Ru5GaAl7 (I4mm)
functional: r2SCAN
bulk modulus B0: 193 GPa

Mg3NiSbTe2 (R3m)
functional: r2SCAN+rVV10
bulk modulus B0: 62 GPa